| compound | case | functional | remark | result |
|---|---|---|---|---|
| isolated system of one neutral sodium atom and one neutral indium atom | lowest state found, referenced to the free atoms | scalar-relativistic LDA | not checked against measurements | interaction energy (1.1 Å apart) 59.85 eV; interaction energy (1.2 Å apart) 38.47 eV; interaction energy (1.3 Å apart) 25.22 eV; interaction energy (1.4 Å apart) 16.89 eV; interaction energy (1.5 Å apart) 11.54 eV; interaction energy (1.6 Å apart) 8.007 eV |
| isolated system of one neutral silicon atom and one neutral vanadium atom | lowest state found, referenced to the free atoms | scalar-relativistic CCSD(T) | not checked against measurements | interaction energy (1 Å apart) 66.21 eV; interaction energy (1.1 Å apart) 40.87 eV; interaction energy (1.2 Å apart) 25.64 eV; interaction energy (1.3 Å apart) 16.36 eV; interaction energy (1.4 Å apart) 9.975 eV; interaction energy (1.5 Å apart) 5.788 eV |
| isolated system of one neutral iodine atom and one neutral platinum atom | lowest state found, referenced to the free atoms | scalar-relativistic PBE0 | not checked against measurements | interaction energy (0.9 Å apart) 529.3 eV; interaction energy (1 Å apart) 335.2 eV; interaction energy (1.1 Å apart) 213.2 eV |
| an isolated pair of neutral Sc and La atoms | lowest electronic state found, relative to the separate atoms | scalar-relativistic ωB97M-V | not checked against measurements | interaction energy (1.3 Å apart) 50.54 eV; interaction energy (1.4 Å apart) 33.88 eV; interaction energy (1.5 Å apart) 22.66 eV; interaction energy (1.6 Å apart) 14.95 eV; interaction energy (1.8 Å apart) 5.515 eV; interaction energy (2 Å apart) 1.101 eV |
| isolated system of one neutral calcium atom and one neutral rubidium atom | lowest state found, referenced to the free atoms | scalar-relativistic CCSD(T) | not checked against measurements | interaction energy (0.4 Å apart) 2602.6 eV; interaction energy (0.45 Å apart) 1838.3 eV; interaction energy (0.5 Å apart) 1338.3 eV; interaction energy (0.6 Å apart) 775.0 eV; interaction energy (0.7 Å apart) 489.1 eV; interaction energy (0.8 Å apart) 321.8 eV |
| an isolated pair of neutral Kr and Re atoms | lowest electronic state found, relative to the separate atoms | scalar-relativistic r²SCAN | not checked against measurements | interaction energy (0.8 Å apart) 567.1 eV; interaction energy (0.9 Å apart) 353.3 eV; interaction energy (1 Å apart) 224.1 eV |
| isolated system of one neutral aluminum atom and one neutral argon atom | lowest state found, referenced to the free atoms | scalar-relativistic r²SCAN | not checked against measurements | interaction energy (0.125 Å apart) 11706.8 eV; interaction energy (0.15 Å apart) 8557.4 eV; interaction energy (0.2 Å apart) 4955.9 eV; interaction energy (0.25 Å apart) 3116.3 eV; interaction energy (0.3 Å apart) 2107.6 eV; interaction energy (0.35 Å apart) 1519.7 eV |
| isolated system of one neutral argon atom and one neutral nickel atom | lowest state found, referenced to the free atoms | scalar-relativistic Hartree-Fock | not checked against measurements | interaction energy (0.5 Å apart) 971.4 eV; interaction energy (0.6 Å apart) 532.7 eV; interaction energy (0.7 Å apart) 292.1 eV; interaction energy (0.8 Å apart) 169.9 eV; interaction energy (0.9 Å apart) 105.4 eV; interaction energy (1 Å apart) 68.88 eV |